When RbRuF6 (R-3m) is calculated with HSE06, the average volume per atom is 17.4 A^3/atom.
We ran HISS+SOC on SrPdCd4 (#187) and found that its average volume per atom is 23.8 A^3/atom.
When InGa7Se6S2 (#156) (-1% uniaxial strain along [11-20]) is calculated with r2SCAN+D3(BJ), the average volume per atom is 24.2 A^3/atom.
When Sc2PN (#123) is calculated with PBEsol, the average volume per atom is 14.8 A^3/atom.